- CuAl2-type Zr$_{2}$Rh: DFT (r2SCAN) mean atomic volume 19.9 Å^3/atom
- tetragonal Sr$_{2}$TiSnO$_{6}$ in P4/mmm: AM05 calculated lowest direct bandgap 3.009 eV